Calculated properties

compound; symmetry; system; theory; calculated energy gap [eV]; measured
aluminum orthoniobate; Pnc2, orthorhombic; -; HSE03; 4.38; -
yttrium orthoniobate; P2/c, monoclinic; initial space group Pc; WC; 3.40; YNbO4 (C2/c): optical gap = 4.3 eV (luminescence excitation spectrum)
ThCo2Ge2; P4/nmm; spins ferromagnetic; r2SCAN meta-GGA; 0.00; -
Si2CGe; I-42d, tetragonal; (001) plane strained biaxially by -1%; PBE0@PBE; 1.82; -
ZrSn3S4Se4; P3m1, trigonal; (0001) plane strained biaxially by -1.2%; DFT-LDA; 0.00; -
CoNiSi4; R-3m, rhombohedral; uniaxial strain ε = -0.75% along [11-20]; optB88-vdW; 0.00; -
TaNbO5; Pmm2, orthorhombic; -; GGA-PBEsol; 1.92; -
mercury monochloride; I4/mmm, tetragonal; -; DFT-LDA; 1.86; band gap = 3.5 eV